First-principles data

formula; symmetry; functional; ΔE_mix vs. I4cm SrNbNO2 and I4cm SrTaNO2 [meV/atom]
ordered SrTa0.5Nb0.5NO2; I4, No. 79; TPSS; 1.227